Simulation summary

Compound	Symmetry	System	Theory	Remark	Result
GeSbTe3	-	P replacing Sb in a sheet, substituted fraction x = 1/8	HSE06 hybrid DFT	doubtful: it includes the strain energy of another functional's geometry	substitutional energy 0.91 eV
cubic Al2LaSc	Fm-3m	neutral Sc vacancy defect, 32-atom supercell	r2SCAN+SOC	-	D(E) averaged from about 0.4 eV below to about 0.4 eV above EF 0.484 states/eV per atom
monoclinic Ga7N3P4	Cm	Pb replacing Ga (site 4 of 7), substituted fraction x = 1/21	HSE06 hybrid DFT	-	calculated E_gap (HOMO-LUMO) 0.000 eV
rhombohedral Ir2PdY4	R-3m	-	PET-MAD-S 1.6 (machine-learned potential)	-	E_f -0.87 eV per atom
tetragonal Au2PbYb2	P4/mbm	Sn replacing Pb, substituted fraction x = 1/6	r2SCAN+SOC	doubtful: the average over energy may be far from the value at the Fermi level itself, and can even change the other way	D(E) averaged from about 0.4 eV below to about 0.4 eV above EF 3.853 states/eV per atom
rhombohedral Ir4Rh	R-3m	(10-11) face, 7.0-Å-thick slab	r2SCAN+SOC	-	D(E) averaged from about 0.2 eV below to about 0.2 eV above EF 1.238 states/eV per atom
Cu6Zn6In	C2/m	neutral Zn vacancy (site 3 of 3), 26-atom cell	r2SCAN meta-GGA	-	mean radial displacement of the defect's first coordination shell (positive outward) -0.039 angstrom; maximum host-atom displacement 0.353 angstrom
monoclinic Mg3S2Se	Cc	neutral Se-on-Mg antisite (site 1 of 3), 48-atom supercell	BEEF-vdW	-	calculated maximum gap around the Fermi energy 1.391 eV; calculated E_gap (HOMO-LUMO) 1.391 eV
rhombohedral ordered Mg0.5Cd0.25Zn0.25Te	R3m	-	r2SCAN meta-GGA	-	average electron effective mass 0.16 m0
CoPtNi2Al4	P4mm	(110) surface, 10.2 Å film	HSE06 hybrid DFT	doubtful: it includes the strain energy of another functional's geometry	surface energy γ 1.57 J/m^2
tetragonal MnReSi2Sr2	P-4m2	-	r2SCAN meta-GGA	-	polycrystalline longitudinal elastic wave velocity vl 3.343 km/s; aggregate shear-wave velocity VS 2.132 km/s; θD from elastic constants 238.0 K
PdAg2F5	P-1	neutral Pd vacancy, 32-atom cell	r2SCAN meta-GGA	doubtful	maximum spin magnetic moment on a single atom 0.644 Bohr magnetons
BaIr2As2	I4/mmm	(100) surface, 4.0 Å film	DFT-LDA	-	D(E) averaged from about 0.2 eV below to about 0.2 eV above EF 0.915 states/eV per atom
cubic GaNi2V	Fm-3m	-	mBEEF	doubtful: it includes the strain energy of another functional's geometry	E_f -0.39 eV per atom
orthorhombic CaGa4Ni	Pmma	-	r2SCAN meta-GGA	-	cell volume per atom 17.2 Å3/atom
cubic PoRa	Fm-3m	(110) face, 12.9-Å-thick slab	TASK	-	electron affinity (EA) 0.91 eV